DD-PBE0 on HSE06 geometries run on HfO2 (Pca21), F on O's site next to F on O's site, charge +1, spin 1/2, on the O site with 3 Hf at a mean 2.10 Å and the O site with 3 Hf at a mean 2.10 Å, about C1 symmetry, nucleus: Hf with 5 O at 2.05 to 2.31 Å and 2 F at 2.17 to 2.31 Å, with the most spin (remark: hardly checked against measurements for such a metal; this charge is never the stable one; the electron may be partly the host's own; the orbital term is left out, and may be large; the isotropic part lacks core polarization) finished: ¹⁷⁷Hf isotropic hyperfine parameter a_iso = -13.8 MHz, dipolar ¹⁷⁷Hf hyperfine coupling constant T (A∥ = a_iso + 2T) = 7.74 MHz